Simulation summary

When a Mo-on-Sb substitution in tetradymite-type Sb2SeTe2 (1 in 14) is calculated with DFT-LDA (remark: doubtful: it includes the strain energy of another functional's geometry), the energy of substitution is 1.3 eV.